Simulation summary

| Crystal | Symmetry | System | Theory | Result |
|---|---|---|---|---|
| cubic BaH$_6$NaRh | F-43m, #216 | - | r2SCAN | reaction energy for H$_2$ evolution 1.41 eV per molecule; first-step weight loss due to H$_2$ release 1.12 % |
| monoclinic Pb(OH)Cl·2H$_2$O | P2$_1$, #4 | non-spin-polarized | r2SCAN+rVV10 | volume per atom 12 Å³/atom |
| orthorhombic N$_4$ThTi$_2$ | Pna2$_1$, #33 | - | r2SCAN | ρ$_{calc}$ 6.51 g/cm3; E$_{hull}$ (compound itself excluded from the hull) 32 meV atom⁻¹; atomization energy per atom 6.65 eV per atom |
| tetragonal BaBi$_2$F$_4$O$_2$ | I4/mmm, #139 | - | HSEsol | magnetic moment per atom 0.0 Bohr magnetons per atom |